{"formula": "Fe₂SbO₆", "sg": "P4̄2₁m, tetragonal", "xc": "r²SCAN", "density [g/cm³]": 5.70, "energy above competing phases [meV/atom]": 30, "cohesive energy [eV/atom]": 4.73}
{"formula": "ordered BSe₀.₅S₀.₅", "sg": "R3̄m, rhombohedral", "xc": "a learned potential, quasi-harmonic to first order, on a structure that the potential relaxed and DFT didn't", "thermal expansion along c at 300 K by a learned potential [10⁻⁶/K]": 6.9}